ordered Mg0.25Cd0.25Zn0.5S (Amm2, #38), +3.6% (010) biaxial strain, out-of-plane dimension fixed; PET-OMat-S (machine-learned potential); energy relative to the unstrained cell: 23.96 meV/atom; mean in-plane stress, positive in tension: 4.418 GPa
ordered Ge0.5Si0.5O2 (Cmmm, #65), +1% (001) biaxial strain; rigid-ion Morse (force field); energy relative to the unstrained cell: 2.524 meV/atom; mean in-plane stress, positive in tension: 4.423 GPa
Ca2CuO2Cl2 (I4/mmm), +1.2% shear strain between [110] and [001]; MACE-MPA-0 (machine-learned potential); energy relative to the unstrained cell: 0.175 meV/atom; shear stress: 0.275 GPa
3R-copper aluminum oxide, +1.6% (0001) biaxial strain, out-of-plane dimension fixed; WC; energy relative to the unstrained cell: 5.713 meV/atom; mean in-plane stress, positive in tension: 5.639 GPa